DFT results

Cl atom adsorbed on Ir(111) at a Si precoverage of 16.5 nm⁻², 1.03 nm² cell
functional: optB88-vdW//rev-vdW-DF2
remark: the same calculation in rev-vdW-DF2 missed its lab check on clean surfaces; the layer has a lower arrangement that the search missed; the layer is metastable
adsorption energy ΔE_ads (exothermic negative): -3.80 eV
ΔE_ads relative to the clean surface (positive = weaker adsorption): -0.68 eV

amorphous In-Ga-Zn oxide (In:Ga:Zn = 4:1:1), Ga atom (bonded to 5 O; 3.75 Å from the defect) at an O vacancy (charge +2; the missing O was bonded to 3 In and 1 Ga; nearest metals Ga at 2.1 Å, In at 2.5 Å, In at 2.5 Å, In at 2.6 Å and Zn at 2.8 Å)
functional: HSE06 on r2SCAN geometries
remark: such values missed their lab check; a learned potential made the glass
NQCC C_Q for Ga-71: 7.9 MHz

alpha-Ga2O3 in R-3c, interstitial F
functional: r²SCAN
remark: a lower state may be missing; the spin is unsure; the guest may have taken a host atom's site
unpaired-electron count n_unp at a net charge of +2: 1
F site-projected magnetic moment inside the PAW augmentation sphere, defect charge +2: 0.00 μB

HCl-exposed a-HfO2 (initially 6.7 OH/nm²), HCl uptake 3.3 nm⁻², 1.20 nm² cell
functional: r2SCAN+rVV10
remark: a rebuilt layer, which a real surface needn't reach; from a provisional projection; one patch of a glass that a learned potential made
mean Cl-Hf ICOHP for added chlorine bonded to 1 Hf: -3.84 eV
mean BO(Cl–Hf) by ICOBI, added Cl bonded to 1 Hf: 0.59

reaction Co(tmeda)Cl* + Al(CH3)2Cl2* → Co(tmeda)(CH3)Cl* + Al(CH3)Cl2* on Al/Co-terminated CoAl(110), tmeda: tetramethylethylenediamine
functional: r2SCAN+rVV10//rev-vdW-DF2
remark: the same calculation in rev-vdW-DF2 missed its lab check; the energy of spin polarization is rev-vdW-DF2's; a bond is so stretched that an adsorbate may be little more than its pieces; a pose with a barely broken bond is lower; may be too high, as its change with spin is borrowed; the barrier may be far too high, as the path may not begin at the reactant's lowest pose; only an estimate, as no saddle converged; the slab's lower magnetic state isn't used
activation energy Ea (reference: reactants adsorbed separately): 2.84 eV

gas-phase dissociative ionization e⁻ + SiMeF2 → SiF2⁺ + CH3 + 2 e⁻
functional: CCSD(T)//ωB97X-D3(BJ)
remark: not checked against measurements
thermochemical onset at 0 K: 12.52 eV

a-InGaZnO (In:Ga:Zn = 2:2:1), Ga atom (bonded to 4 O at 1.82 to 1.87 Å), defect-free, quenched sample 7
functional: HSE06 on r2SCAN geometries
remark: such values missed their lab check; a learned potential made the glass; the sign means little, as η is near 1
NQCC C_Q for Ga-71: 10.1 MHz

amorphous indium-zinc oxide (1:2 In:Zn), O atom (bonded to 2 In and 2 Zn at 1.98 to 2.09 Å), defect-free, quenched sample 2
functional: LAK on r2SCAN geometries
remark: such values missed their lab check; a learned potential made the glass
oxygen-17 quadrupolar coupling C_Q: 1.79 MHz

zinc-blende InAs in F-43m, H on As's site, charge +2, H relaxed off the site, like an interstitial beside a vacancy
functional: GGA-PBEsol
remark: the host's gap nearly or wholly closes in this functional
smallest eigenvalue of the on-site force-constant matrix of H: 1.0 eV/Å²
intermediate principal value of the onsite force-constant tensor Φii of the hydrogen atom: 1.4 eV/Å²
on-site force constant of H along the stiffest direction: 2.6 eV/Å²

zinc-blende CdS in F-43m, Zn on Cd's site, with the pure elements as reservoirs
functional: rev-vdW-DF2 with HSE06 band edges
remark: not checked against measurements
formation energy with the Fermi level at midgap: -0.31 eV
most stable charge state with the Fermi level at midgap: 0.00 e

thiophene adsorbed on TiN(111), with a full layer of NH in the places of the next N, coverage 1.08 per nm², intact
functional: rev-vdW-DF2
remark: not checked against measurements; an idealized termination
adsorbate binding energy Eb (more negative = stronger binding): -0.37 eV

dried amorphous SiO2, with strained, exposed Si and 1.4 free OH per nm², C atom (in C8H11O2Si; bonded to H and 2 C; one of 5 alike) of reacted SiPh(OMe)3 (split into C8H11O2Si (on O) and CH3O (on Si)), coverage 0.69 per nm²
functional: HSE06 ΔSCF on r2SCAN+rVV10 geometries
remark: its lab check passed, but had no case like this; one small patch, and a learned potential made the glass; the surface is metastable, as it has a lower form; other products may be lower
C 1s core-level binding energy (CLBE, from the surface's pre-adsorption vacuum level, aligned to one measured peak): 289.58 eV

the reaction Ti(N(CH3)2)3(Cp)* + H* → Ti(N(CH3)2)2(Cp)* + HN(CH3)2* on Al-terminated Al3Ti(110)
functional: RPBE//rev-vdW-DF2
remark: a lower path, on which other bonds change too, may exist; only an estimate, as no saddle converged
activation energy Ea (reference: reactants adsorbed separately): 1.14 eV

Si dangling bond (backed by two O and one Ge) near the interface of SiO2 on Ge(001), 1.1 Å into the amorphous SiO2 from interface 2, total charge +1, reaction: Si-H + H on an anion → bare Si + H2
functional: r²SCAN
remark: one path at one site in one model; the bonds that change differ from those named; the same calculation in HSE06 missed its lab check
backward barrier: 1.24 eV

SiO2/strained-Si0.5Ge0.5(001) (in-plane lattice constant of Si), Ge atom (bonded to 2 Si at 2.38 Å and 2 Ge at 2.41 to 2.42 Å; 9.0 Å into the Si0.5Ge0.5 from the interface) in a stack
functional: HSE06 ΔSCF
remark: atoms' shifts narrowly missed their lab check; one small model of the interface; the alloy is an ordered stand-in
Ge 2p core-electron binding energy shift (ΔCEBE), with the Si0.5Ge0.5 interior average set to zero: -0.01 eV

hexagonal Ag5Ba in P6/mmm, No. 191, (10-10) top surface, current in that plane and perpendicular to [0001], single crystal with fully diffuse surfaces
functional: r2SCAN + a Boltzmann size-effect model
remark: not checked against measurements; its bulk resistivity comes from a calculation that missed its lab check
resistivity at 295 K for a film thickness of 5 nm: 51.4 micro-ohm cm
resistivity at 295 K for a film thickness of 10 nm: 45.3 micro-ohm cm
resistivity at 295 K for a film thickness of 20 nm: 41.6 micro-ohm cm

F_O in amorphous In-Ga-Zn-O (In:Ga:Zn = 10:1:1), at an O site originally bonded to Zn at 1.97 Å, In at 2.13 Å, Ga at 2.15 Å, In at 2.21 Å
functional: DD-PBE0
remark: a learned potential made the glass; not checked against measurements; one site in one model
incorporation energy of ½F2 into the O vacancy (initial charge +2, final charge +1, Fermi energy at the CBM, negative if exothermic): -4.34 eV

gaseous NCl3, name: nitrogen trichloride
functional: ωB97M-V//ωB97X-D3(BJ)
remark: not checked against measurements
adiabatic ionisation potential (AIP): 9.51 eV
EA (vertical): 0.87 eV
adiabatic electron affinity (anion optimises to a greatly stretched structure): 2.34 eV

splitting of the free LiBr⁺ molecular ion into a singly charged lithium cation and a neutral bromine atom
functional: ωB97M-V//ωB97X-D3(BJ)
remark: not checked against measurements
ΔE of dissociation at 0 K: 0.59 eV

monoclinic ZnGaInO4 in P2/m, No. 10, pair made of W substituting for In and a missing Zn atom (WIn–VZn), with its cations ordered, in its lowest form at each charge
functional: HSE06
remark: not checked against measurements
lowest principal elastic dipole moment at charge +1 and EF = Ev (positive sign: defect expands the lattice): -9.1 eV
intermediate principal value of the elastic dipole tensor (positive = expansive) for charge state +1, Fermi level at the VBM: -1.6 eV
highest elastic dipole principal value for the defect with charge +1, Fermi level at the top of the valence band (expansion positive): 0.3 eV

Ni2Si in Pnma, Ni on Si's site paired with one Si vacancy
functional: r²SCAN
remark: not checked against measurements; uses lower magnetic states in which it wasn't relaxed
ΔVm (b axis): 1.0 Å^3
effective attempt frequency ν* from the Vineyard formula, b direction: 11 THz
unstable-mode frequency (magnitude) at the saddle point for diffusion along the b axis: 2.4 THz

clean CoSi2(111) surface with Si–Co–Si trilayer termination, C atom (bonded to 2 F, and to Si and Co of the surface) of intact adsorbed CF2, coverage 0.91 per nm²
functional: r2SCAN+rVV10
remark: at best metastable, as a reacted form is lower
interatomic distance between bonded C and F atoms: 1.35 Å
C–Si bond length to the surface: 1.94 Å
C–Co bond length to the surface: 1.97 Å
height h above the top non-H atom of the adsorbate-free slab: 1.3 Å

4H-SiC in P63mc, vacancy on C's site, 4H polytype, hexagonal (h) C site, charge +2, no free-carrier scattering, 1e20 defects/cm³, averaged over directions
functional: r2SCAN + T-matrix and Boltzmann transport
remark: this method missed its lab check on dopants that give free carriers; the defect's scattering is probably a little low; a lower structure may have been missed; this charge state may not be the stable one
phonon thermal conductivity at 200 K: 314 W m-1 K-1
phonon thermal conductivity at 400 K: 135 W m-1 K-1
phonon thermal conductivity at 600 K: 92.2 W m-1 K-1

elementary step HCl* + O* → OH* + Cl* on Mo3Si(110) with Si termination
functional: rev-vdW-DF2
remark: not checked against measurements
reaction energy relative to isolated adsorbed species, without coadsorbate interactions: -0.91 eV